{"formula": "amorphous HfO2 with 6.7×10¹⁴ OH/cm²", "case": "reaction O-[C3H9Si]* + Hf(MeCp)2Me(OMe) → O-Hf(MeCp)2(OMe)* + [C3H9Si]Me (Hf(MeCp)2Me(OMe) = methoxo(methyl)bis(methylcyclopentadienyl)hafnium) at a full inhibitor layer of (dimethylamino)trimethylsilane (bound by SiMe3(NMe2) + H* → SiC3H9* + C2H7N; 2.5 per nm²), cell footprint 1.19 nm²", "xc": "r²SCAN+rVV10", "remark": "a spectator ligand has slipped on or left its metal; an unconfirmed saddle; one patch of a glass that a learned potential made", "dTS(Si–C), reacting atoms [angstrom]": 2.15, "dTS(Hf–O), reacting atoms [angstrom]": 2.68, "dTS(Si–O), reacting atoms [angstrom]": 1.81, "dTS(Hf–C), reacting atoms [angstrom]": 2.34}
{"formula": "amorphous TiO2 with 4.1×10¹⁴ OH/cm²", "case": "reaction O-[C3H9Si]* + Ru(EtCp)2 → O-Ru(EtCp)* + [C3H9Si]EtCp (Ru(EtCp)2 = bis(ethylcyclopentadienyl)ruthenium) at a full inhibitor layer of (dimethylamino)trimethylsilane (bound by SiMe3(NMe2) + H* → SiC3H9* + C2H7N; 3.4 per nm²), cell footprint 1.46 nm²", "xc": "r²SCAN+rVV10", "remark": "one patch of a glass that a learned potential made", "dTS(Si–C), reacting atoms [angstrom]": 1.99, "dTS(Ru–O), reacting atoms [angstrom]": 2.26, "dTS(Si–O), reacting atoms [angstrom]": 2.16, "shortest of 5 reacting Ru–C distances in the TS geometry [angstrom]": 2.14, "reacting Ru-C distance at the transition state, longest of 5 [angstrom]": 2.74}